{"compound": "HfTi6N7", "space_group": "I4/mmm", "system": "+2% biaxial strain in the (001) plane, other dimensions held", "method": "GFN1-xTB (tight binding)", "energy relative to the unstrained cell [meV/atom]": 13.17, "mean in-plane stress, positive in tension [GPa]": 9.592}
{"compound": "BaSrTiO4", "space_group": "I4mm", "method": "r2SCAN", "formation energy [eV per atom]": -3.3, "experiment": "BaSrTiO4 (phase not stated): formation enthalpy = -2276.1 kJ/mol"}
{"compound": "C15 LaNi2", "space_group": "Fd-3m", "system": "+1.5% biaxial strain in the (111) plane, other dimensions held", "method": "PBE", "lowest optical phonon at the zone centre (negative if imaginary) [cm⁻¹]": 89.83}
{"compound": "Ba2GeVS6", "space_group": "P-3m1", "method": "PET-OMat-S (machine-learned potential)", "remark": "without LO-TO splitting", "highest zone-center phonon [cm⁻¹]": 333}
{"compound": "Lu4CoGa12", "space_group": "Im-3m", "method": "PBE", "largest spin moment on one atom [μB]": 0.000}
{"compound": "Zr2Hf3", "space_group": "R-3m", "method": "PBEsol", "volume [Å³ per atom]": 21}
{"compound": "Ge5Si11", "space_group": "Pm", "system": "+1% biaxial strain in the (001) plane", "method": "PBE0@PBE", "theoretical band gap [eV]": 1.6}
{"compound": "Cd3Zn2S5", "space_group": "R3m", "method": "PET-OMat-S (machine-learned potential)", "volume [Å³ per atom]": 24}
{"compound": "TaNbC2", "space_group": "P-3m1", "method": "PBE", "elastic Debye temperature [K]": 578.1}
{"compound": "In3GaAl2N6", "space_group": "Cm", "system": "-2% uniaxial strain along [100]", "method": "HSE06@PBE", "theoretical smallest direct gap [eV]": 1.780}
{"compound": "IrCoNi2Si4", "space_group": "Pm", "system": "+2.4% biaxial strain in the (001) plane, other dimensions held", "method": "PET-MAD-S 1.6 (machine-learned potential)", "energy relative to the unstrained cell [meV/atom]": 17.51, "mean in-plane stress, positive in tension [GPa]": 8.905}
{"compound": "Pd4GeGa", "space_group": "P-6m2", "method": "MACE-MPA-0 (machine-learned potential)", "volume [Å³ per atom]": 15}
{"compound": "MnCoNi2B2", "space_group": "Fmm2", "method": "PBE", "magnetic moment [μB per atom]": 0.4}
{"compound": "Zr2Si4C5", "space_group": "R-3m", "method": "LDA", "density of states within about 0.4 eV of the Fermi level [states/eV per atom]": 0.215}
{"compound": "In3Al3P5As", "space_group": "P3m1", "method": "PBEsol", "theoretical smallest direct gap [eV]": 0.839}
{"compound": "RhIrNiAl", "space_group": "R3m", "method": "SevenNet-l3i5 (machine-learned potential)", "remark": "without LO-TO splitting", "highest zone-center phonon [cm⁻¹]": 364}
{"compound": "TiSn2S6", "system": "2D slab", "method": "HSE06", "theoretical smallest direct gap [eV]": 1.858}
{"compound": "C15 SrAl2", "method": "revTPSS", "volume [Å³ per atom]": 23}
{"compound": "ZrHfN2", "space_group": "P4/mmm", "method": "MACE-MPA-0 (machine-learned potential)", "lowest optical phonon at the zone centre (negative if imaginary) [cm⁻¹]": 113.8}
{"compound": "LaGaGe", "space_group": "P-6m2", "method": "LAK", "remark": "doubtful: it includes the strain energy of another functional's geometry", "formation energy [eV per atom]": -0.8}
{"compound": "Ta3Mo3C4", "space_group": "P3m1", "system": "+1.6% biaxial strain in the (0001) plane", "method": "PBE", "density of states within about 0.4 eV of the Fermi level [states/eV per atom]": 0.478, "energy relative to the unstrained cell [meV/atom]": 9.292, "mean in-plane stress, positive in tension [GPa]": 7.776}
{"compound": "ZrTiSn2S8", "space_group": "P2/m", "method": "PBEsol", "remark": "doubtful: it includes the strain energy of another functional's geometry", "formation energy [eV per atom]": -0.9}
{"compound": "Ga2AsSb", "space_group": "P3m1", "method": "PBE", "density [g/cm³]": 5.179, "mean distance to the nearest neighbour [Å]": 2.553, "lattice constant a [Å]": 4.226, "lattice constant c [Å]": 6.968, "mean distance from the Ga site to its 4 nearest neighbours [Å]": 2.598}
{"compound": "Ba2FeNbO6", "space_group": "P4/mmm", "system": "P4/mmm order with 33% unlike pairs", "method": "PBEsol", "remark": "not the ground state", "magnetic moment [μB per atom]": 0.4}